Task: estimate the PBE+D3(BJ) result for the Se_{W}× defect (next to 6 Se) in ordered WSe1.5Te0.5 in #156 (24-atom supercell, referenced to the pure elements).
Answer: formation energy 4.4 eV